crystal  space group  theory  result
Sc2V2Ge2N  I4/mmm  r2SCAN meta-GGA  largest spin moment within a sphere 1.28 μB; best other order less best altermagnet -37 meV per magnetic atom
PaIn<sub>2</sub>Hg<sub>2</sub>I<sub>6</sub>  C2/m, No. 12  r2SCAN+rVV10  largest spin moment within a sphere 1.04 μB
CoBiLiF<sub>6</sub>  P-31c, No. 163  r2SCAN+U  largest spin moment within a sphere 2.64 μB
MnCa<sub>5</sub>O<sub>6</sub>  C2/m, No. 12  r2SCAN+U  largest spin moment within a sphere 4.36 μB